DFT results

Formula	System	Method	Remark	Result
clean W(110) surface	reaction [C4H10O3Si]H* + Hf(NMe2)4 → [C4H10O3Si]Hf(NMe2)3* + HNMe2 (Hf(NMe2)4 = tetrakis(dimethylamido)hafnium) at a full inhibitor layer of butyltrihydroxysilane (bound by Si(nBu)(OH)3 → SiC4H11O3* + ½ H2; 5.4 per nm²), less one molecule per cell,, A = 1.48 nm² per cell	r²SCAN+rVV10	not checked against measurements; the reference layer relaxed to a lower form	transition-state energy relative to the separated reactants 0.60 eV; reaction barrier from the adsorbed state 1.21 eV; adsorbed-product state energy with respect to the isolated reactants -0.04 eV; reaction energy from the separated reactants to the separated products 0.07 eV
amorphous HfO<sub>2</sub> with 6.7 OH/nm²	reaction O-H* + LaCp3 → O-La(C5H5)2* + CpH (LaCp3 = tris(cyclopentadienyl)lanthanum), 1.19 nm² periodic slab, gas held at 10 Pa	transition-state theory on HSE06-D3(BJ)//r²SCAN+rVV10	not checked against measurements; one patch of a glass that a learned potential made	E<sub>a</sub> for desorption of the gaseous product (Arrhenius, 250 °C) 0.42 eV; decadic logarithm of the rate constant for release of the gaseous product from the surface in s⁻¹ at 250 °C 12.3
TiN(100) (clean surface)	Mo(CO)6 adsorbed on a full inhibitor layer of acetylacetone (enol) (bound by Hacac → C5H7O2* + ½ H2; 3.4 per nm²), 1.78 nm² periodic slab, gas held at 10 Pa	transition-state theory on rev-vdW-DF2//r²SCAN+rVV10	not checked against measurements; its electronic state is in doubt; with estimated vibrations	log10 of the equilibrium fractional coverage of the molecular (non-dissociated) precursor state at 250 °C, ignoring its reactions -10.3
ruthenium (0001) with 100% of its fcc hollows filled by adsorbed H	reaction Hf(NEtMe)4 → C12H31HfN4* + H* (by C-H scission; Hf(NEtMe)4 = tetrakis(ethylmethylamido)hafnium), 1.01 nm² periodic slab, gas held at 10 Pa	transition-state theory on r²SCAN+rVV10	this method missed its lab check on sticking probabilities; another reaction may be faster; assumes that the H is carried off; crowded by its periodic images	log10 of the net rate per site in s⁻¹ at 150 °C, for this reaction in the absence of competing ones -0.8; log10 of the net rate per site in s⁻¹ at 250 °C, for this reaction in the absence of competing ones -1.2; log10 of the net rate per site in s⁻¹ at 350 °C, for this reaction in the absence of competing ones -1.5; log10 of the net rate per site in s⁻¹ at 450 °C, for this reaction in the absence of competing ones -1.7